We ran ωB97M-V//r2SCAN+rVV10 on the reaction O-H* + Si2H6 → O-SiH3* + SiH4 on a-HfO$_{2}$ (6.7 OH/nm²) (cell footprint 1.19 nm²) (remark: r2SCAN+rVV10 missed its lab check on barriers; one patch of a glass that a learned potential made) and found that its reaction barrier from the adsorbed state is 1.07 eV and its apparent activation energy relative to the separated reactants is 0.40 eV.